We ran AM05 on cubic Ti3Mo (space group Fm-3m) (remark: doubtful: the cell and its end members may not have kept one structure) and found that its energy of mixing from Mo and Ti in the Im-3m structure is -63.33 meV/atom. When TiMo3 (space group Fm-3m) is calculated with WC (remark: doubtful: it includes the strain energy of another functional's geometry), the energy of mixing from Mo and Ti in the Im-3m structure is -153.8 meV/atom.